DFT results

Q: What does Boltzmann equation in PET-OMat, on a structure that the potential relaxed and DFT didn't give for tetragonal VPbO$_{3}$ (temperature: 300) (remark: without scattering by spins)?
A: The average phonon thermal conductivity at 300 K from Boltzmann transport with an ML potential is 6.47 W/(m K), the largest principal value of the lattice thermal conductivity tensor at 300 K (machine learning interatomic potential, phonon BTE) is 8.02 W/(m K), the lattice thermal conductivity along the least conductive direction at 300 K (BTE, machine-learned potential) is 3.39 W/(m K), the ratio of κ$_{L}$ along the most conductive direction to that along the least conductive at 300 K (Boltzmann transport, ML interatomic potential) is 2.36, the Tr(κ$_{L}$)/3 of the isotope-pure crystal at 300 K from the phonon Boltzmann equation with an ML interatomic potential is 6.49 W/(m K) and the κ$_{ph}$(300 K) along a from Boltzmann transport with a machine-learned force field is 8.02 W/(m K).

Task: estimate the Boltzmann equation in PET-OMat, on a structure that the potential relaxed and DFT didn't result for V2SiO4 (Fd-3m) (temperature: 300) (remark: without scattering by spins).
Answer: average phonon thermal conductivity at 300 K from Boltzmann transport with an ML potential 26.32 W/(m K), largest principal value of the lattice thermal conductivity tensor at 300 K (machine learning interatomic potential, phonon BTE) 26.32 W/(m K), lattice thermal conductivity along the least conductive direction at 300 K (BTE, machine-learned potential) 26.32 W/(m K), ratio of κ$_{L}$ along the most conductive direction to that along the least conductive at 300 K (Boltzmann transport, ML interatomic potential) 1.00, Tr(κ$_{L}$)/3 of the isotope-pure crystal at 300 K from the phonon Boltzmann equation with an ML interatomic potential 26.77 W/(m K) and κ$_{ph}$(300 K) along a from Boltzmann transport with a machine-learned force field 26.32 W/(m K)

Q: What does Boltzmann equation in PET-OMat, on a structure that the potential relaxed and DFT didn't give for VIrO$_{5}$ (Pnma) (temperature: 300) (remark: without scattering by electrons or spins; metallic, and in good metals electrons carry most of the heat; the lattice part leaves out scattering by electrons, so may be too high)?
A: The average phonon thermal conductivity at 300 K from Boltzmann transport with an ML potential is 6.24 W/(m K), the largest principal value of the lattice thermal conductivity tensor at 300 K (machine learning interatomic potential, phonon BTE) is 7.84 W/(m K), the lattice thermal conductivity along the least conductive direction at 300 K (BTE, machine-learned potential) is 3.49 W/(m K), the ratio of κ$_{L}$ along the most conductive direction to that along the least conductive at 300 K (Boltzmann transport, ML interatomic potential) is 2.25, the Tr(κ$_{L}$)/3 of the isotope-pure crystal at 300 K from the phonon Boltzmann equation with an ML interatomic potential is 6.25 W/(m K) and the κ$_{ph}$(300 K) along a from Boltzmann transport with a machine-learned force field is 7.84 W/(m K).

Task: estimate the Boltzmann equation in PET-MAD, on a structure that the potential relaxed and DFT didn't result for TiCu$_{4}$Se$_{4}$ (P$\bar{4}$3m) (temperature: 300).
Answer: average phonon thermal conductivity at 300 K from Boltzmann transport with an ML potential 3.06 W/(m K), largest principal value of the lattice thermal conductivity tensor at 300 K (machine learning interatomic potential, phonon BTE) 3.06 W/(m K), lattice thermal conductivity along the least conductive direction at 300 K (BTE, machine-learned potential) 3.06 W/(m K), ratio of κ$_{L}$ along the most conductive direction to that along the least conductive at 300 K (Boltzmann transport, ML interatomic potential) 1.00, Tr(κ$_{L}$)/3 of the isotope-pure crystal at 300 K from the phonon Boltzmann equation with an ML interatomic potential 3.07 W/(m K) and average fractional linewidth Γ/ω at T = 300 K from the phonon BTE with an ML potential 4.40 %

Q: What does Boltzmann equation in PET-MAD, on a structure that the potential relaxed and DFT didn't give for Zn$_{2}$SrP$_{2}$ (P$\bar{3}$m1) (temperature: 300, grain: 20)?
A: The average phonon thermal conductivity at 300 K from Boltzmann transport with an ML potential is 9.03 W/(m K), the largest principal value of the lattice thermal conductivity tensor at 300 K (machine learning interatomic potential, phonon BTE) is 9.78 W/(m K), the lattice thermal conductivity along the least conductive direction at 300 K (BTE, machine-learned potential) is 7.51 W/(m K), the ratio of κ$_{L}$ along the most conductive direction to that along the least conductive at 300 K (Boltzmann transport, ML interatomic potential) is 1.30, the Tr(κ$_{L}$)/3 of the isotope-pure crystal at 300 K from the phonon Boltzmann equation with an ML interatomic potential is 9.59 W/(m K) and the average fractional linewidth Γ/ω at T = 300 K from the phonon BTE with an ML potential is 1.90 %.

Task: estimate the Boltzmann equation in PET-MAD, on a structure that the potential relaxed and DFT didn't result for NaGeHAs2O8 (Pc) (temperature: 300).
Answer: average phonon thermal conductivity at 300 K from Boltzmann transport with an ML potential 2.76 W/(m K), largest principal value of the lattice thermal conductivity tensor at 300 K (machine learning interatomic potential, phonon BTE) 3.82 W/(m K), lattice thermal conductivity along the least conductive direction at 300 K (BTE, machine-learned potential) 2.06 W/(m K), ratio of κ$_{L}$ along the most conductive direction to that along the least conductive at 300 K (Boltzmann transport, ML interatomic potential) 1.85, Tr(κ$_{L}$)/3 of the isotope-pure crystal at 300 K from the phonon Boltzmann equation with an ML interatomic potential 2.77 W/(m K) and average fractional linewidth Γ/ω at T = 300 K from the phonon BTE with an ML potential 3.20 %

Q: What does Boltzmann equation in PET-OMat, on a structure that the potential relaxed and DFT didn't give for GdNbO4 (C2/c) (temperature: 300, grain: 20) (remark: without scattering by spins)?
A: The average phonon thermal conductivity at 300 K from Boltzmann transport with an ML potential is 2.98 W/(m K), the largest principal value of the lattice thermal conductivity tensor at 300 K (machine learning interatomic potential, phonon BTE) is 3.55 W/(m K), the lattice thermal conductivity along the least conductive direction at 300 K (BTE, machine-learned potential) is 2.27 W/(m K), the ratio of κ$_{L}$ along the most conductive direction to that along the least conductive at 300 K (Boltzmann transport, ML interatomic potential) is 1.56, the Tr(κ$_{L}$)/3 of the isotope-pure crystal at 300 K from the phonon Boltzmann equation with an ML interatomic potential is 2.98 W/(m K) and the κ$_{ph}$(300 K) along a from Boltzmann transport with a machine-learned force field is 3.15 W/(m K).

Q: What does Boltzmann equation in PET-MAD, on a structure that the potential relaxed and DFT didn't give for Sr3AlP3 (Cmce) (temperature: 300)?
A: The average phonon thermal conductivity at 300 K from Boltzmann transport with an ML potential is 2.14 W/(m K), the Tr(κ$_{L}$)/3 of the isotope-pure crystal at 300 K from the phonon Boltzmann equation with an ML interatomic potential is 2.14 W/(m K), the average fractional linewidth Γ/ω at T = 300 K from the phonon BTE with an ML potential is 2.48 %, the off-diagonal share of the lattice thermal conductivity at 300 K in an MLIP-based BTE calculation is 10.38 %, the four-phonon scattering rate normalized to the total rate for heat-carrying phonons at 300 K (BTE with MLP force constants) is 6.1 % and the MLIP-BTE mean free path Λ$_{50}$ at 50% thermal conductivity accumulation at 300 K is 40.7 nm.

Task: estimate the Boltzmann equation in PET-MAD, on a structure that the potential relaxed and DFT didn't result for Cu$_{2}$GeSe$_{3}$ (copper germanium selenide) (Cc) (temperature: 300) (remark: without scattering by electrons).
Answer: average phonon thermal conductivity at 300 K from Boltzmann transport with an ML potential 3.95 W/(m K), largest principal value of the lattice thermal conductivity tensor at 300 K (machine learning interatomic potential, phonon BTE) 4.32 W/(m K), lattice thermal conductivity along the least conductive direction at 300 K (BTE, machine-learned potential) 3.58 W/(m K), ratio of κ$_{L}$ along the most conductive direction to that along the least conductive at 300 K (Boltzmann transport, ML interatomic potential) 1.21, Tr(κ$_{L}$)/3 of the isotope-pure crystal at 300 K from the phonon Boltzmann equation with an ML interatomic potential 3.98 W/(m K) and κ$_{ph}$(300 K) along a from Boltzmann transport with a machine-learned force field 4.21 W/(m K)
As measured, Cu2GeSe3 (Imm2) has a thermal conductivity of 2.4 W/(m K) (polycrystal, 298 K). As measured, Cu2GeSe3 (low-temperature modification) has a thermal conductivity of 2.4 W/(m K) (sample with excess Se).

Q: What does Boltzmann equation in PET-MAD, on a structure that the potential relaxed and DFT didn't give for two-layer pseudowollastonite (CaSiO3) (C2/c) (temperature: 300)?
A: The average phonon thermal conductivity at 300 K from Boltzmann transport with an ML potential is 1.51 W/(m K), the largest principal value of the lattice thermal conductivity tensor at 300 K (machine learning interatomic potential, phonon BTE) is 1.66 W/(m K), the lattice thermal conductivity along the least conductive direction at 300 K (BTE, machine-learned potential) is 1.40 W/(m K), the ratio of κ$_{L}$ along the most conductive direction to that along the least conductive at 300 K (Boltzmann transport, ML interatomic potential) is 1.18, the Tr(κ$_{L}$)/3 of the isotope-pure crystal at 300 K from the phonon Boltzmann equation with an ML interatomic potential is 1.52 W/(m K) and the average fractional linewidth Γ/ω at T = 300 K from the phonon BTE with an ML potential is 7.46 %.
Measurements on CaSiO3 (wollastonite, P-1) find a thermal conductivity of 2.5 W/(m K).

Q: What does Boltzmann equation in PET-OMat, on a structure that the potential relaxed and DFT didn't give for NiZnMg$_{30}$O$_{32}$ (P4/mmm) (temperature: 300) (remark: without scattering by spins)?
A: The average phonon thermal conductivity at 300 K from Boltzmann transport with an ML potential is 23.86 W/(m K), the largest principal value of the lattice thermal conductivity tensor at 300 K (machine learning interatomic potential, phonon BTE) is 23.90 W/(m K), the lattice thermal conductivity along the least conductive direction at 300 K (BTE, machine-learned potential) is 23.84 W/(m K), the ratio of κ$_{L}$ along the most conductive direction to that along the least conductive at 300 K (Boltzmann transport, ML interatomic potential) is 1.00, the Tr(κ$_{L}$)/3 of the isotope-pure crystal at 300 K from the phonon Boltzmann equation with an ML interatomic potential is 24.66 W/(m K) and the κ$_{ph}$(300 K) along a from Boltzmann transport with a machine-learned force field is 23.84 W/(m K).

Q: What does Boltzmann equation in PET-MAD, on a structure that the potential relaxed and DFT didn't give for cubic indium germanate (temperature: 300)?
A: The average phonon thermal conductivity at 300 K from Boltzmann transport with an ML potential is 3.15 W/(m K), the largest principal value of the lattice thermal conductivity tensor at 300 K (machine learning interatomic potential, phonon BTE) is 3.15 W/(m K), the lattice thermal conductivity along the least conductive direction at 300 K (BTE, machine-learned potential) is 3.15 W/(m K), the ratio of κ$_{L}$ along the most conductive direction to that along the least conductive at 300 K (Boltzmann transport, ML interatomic potential) is 1.00, the Tr(κ$_{L}$)/3 of the isotope-pure crystal at 300 K from the phonon Boltzmann equation with an ML interatomic potential is 3.16 W/(m K) and the average fractional linewidth Γ/ω at T = 300 K from the phonon BTE with an ML potential is 4.54 %.

Task: estimate the Boltzmann equation in PET-MAD, on a structure that the potential relaxed and DFT didn't result for HgMgSe$_{2}$ (Pmn2$_{1}$) (temperature: 300).
Answer: average phonon thermal conductivity at 300 K from Boltzmann transport with an ML potential 1.28 W/(m K), largest principal value of the lattice thermal conductivity tensor at 300 K (machine learning interatomic potential, phonon BTE) 1.74 W/(m K), lattice thermal conductivity along the least conductive direction at 300 K (BTE, machine-learned potential) 0.86 W/(m K), ratio of κ$_{L}$ along the most conductive direction to that along the least conductive at 300 K (Boltzmann transport, ML interatomic potential) 2.03, Tr(κ$_{L}$)/3 of the isotope-pure crystal at 300 K from the phonon Boltzmann equation with an ML interatomic potential 1.30 W/(m K) and average fractional linewidth Γ/ω at T = 300 K from the phonon BTE with an ML potential 4.50 %